According to DFT-r2SCAN, Os3Ti deposited on a-HfO2 (remark: a learned potential made the glass) has a work function of the parted electrode of 4.00 eV and a unrelaxed work of separation of 2.97 J/m².